Simulation summary

crystal; space group; method; V/N [Å³/atom]
Hf2TaTe6; C2/m; r2SCAN+D3(BJ); 30.0
Y5TiN6; C2/m, No. 12; PET-MAD-S 1.6 (machine-learned potential); 13.8
La2Pd2Pt2AgGa3; I212121; GGA-PBEsol; 19.3
TaNb6; I4/mmm, No. 139; r²SCAN; 18.0